Computed values

Formula & Space group & Theory & Result \\
\hline
intermetallic HfPt$_2$Ga$_2$ & Pmmn, no. 59 & DFT-r2SCAN & mean Hf Bader volume 13.2 Å3; mean Pt Bader volume 23.4 Å3; mean Ga Bader volume 14.6 Å3 \\
Yb(OH)$_2$Cl & Pnma, no. 62 & r2SCAN+rVV10 & mean Yb Bader volume 12.2 Å3; mean O Bader volume 12.8 Å3; mean H Bader volume 2.0 Å3; mean Cl Bader volume 25.9 Å3 \\
intermetallic Ti$_2$Ir$_3$Pt$_3$ & Pmmm, no. 47 & DFT-r2SCAN & mean Ti Bader volume 8.5 Å3; mean Ir Bader volume 16.6 Å3; mean Pt Bader volume 16.7 Å3 \\
intermetallic LaNiSn$_2$ & Cmcm, no. 63 & DFT-r2SCAN & mean La Bader volume 23.9 Å3; mean Ni Bader volume 16.7 Å3; mean Sn Bader volume 26.8 Å3 \\
intermetallic Y$_4$Mg$_3$Ni & P4/mmm, no. 123 & DFT-r2SCAN & mean Y Bader volume 21.7 Å3; mean Mg Bader volume 29.0 Å3; mean Ni Bader volume 29.3 Å3 \\
calcium manganese tantalum oxide Ca$_2$MnTaO$_6$ & P2$_1$/c, no. 14 & r2SCAN+U & mean Ca Bader volume 11.4 Å3; mean Mn Bader volume 7.7 Å3; mean Ta Bader volume 8.8 Å3; mean O Bader volume 12.9 Å3 \\
Sn$_6$PTe$_3$S$_2$ & C2/m, no. 12 & r2SCAN+rVV10 & mean Sn Bader volume 23.3 Å3; mean P Bader volume 25.7 Å3; mean Te Bader volume 35.3 Å3; mean S Bader volume 26.4 Å3 \\
Sc2Mg3Ag2Au & P-4m2 & DFT-r2SCAN & mean Sc Bader volume 12.6 Å3; mean Mg Bader volume 9.1 Å3; mean Ag Bader volume 35.5 Å3; mean Au Bader volume 31.6 Å3 \\
NaSr3OsO6 & R-3c & DFT-r2SCAN & mean Na Bader volume 7.9 Å3; mean Sr Bader volume 16.6 Å3; mean Os Bader volume 10.5 Å3; mean O Bader volume 14.6 Å3 \\
calcium cobalt iridium boride CaCoIrB$_2$ & I$\bar{4}$m2, no. 119 & DFT-r2SCAN & mean Ca Bader volume 13.1 Å3; mean Co Bader volume 12.3 Å3; mean Ir Bader volume 20.0 Å3; mean B Bader volume 11.6 Å3 \\
MgZr4Pd & P4/mmm & DFT-r2SCAN & mean Mg Bader volume 10.3 Å3; mean Zr Bader volume 23.2 Å3; mean Pd Bader volume 23.6 Å3 \\
Fr$_3$Br$_2$F & Cmcm, no. 63 & r2SCAN+rVV10 & mean Fr Bader volume 43.6 Å3; mean Br Bader volume 45.4 Å3; mean F Bader volume 19.5 Å3 \\
Hf3Ni2Rh & Cmmm & DFT-r2SCAN & mean Hf Bader volume 14.0 Å3; mean Ni Bader volume 17.6 Å3; mean Rh Bader volume 20.8 Å3 \\
intermetallic LaRhPdSn$_2$ & P2$_1$/m, no. 11 & DFT-r2SCAN & mean La Bader volume 23.1 Å3; mean Rh Bader volume 23.3 Å3; mean Pd Bader volume 21.6 Å3; mean Sn Bader volume 21.9 Å3 \\
indium tin fluoride InSnF$_4$ & P$\bar{1}$, no. 2 & DFT-r2SCAN & mean In Bader volume 30.9 Å3; mean Sn Bader volume 14.9 Å3; mean F Bader volume 16.1 Å3 \\
titanium rhodium carbide Ti$_6$RhC$_4$ & Cmcm, no. 63 & DFT-r2SCAN & mean Ti Bader volume 9.0 Å3; mean Rh Bader volume 23.7 Å3; mean C Bader volume 13.1 Å3 \\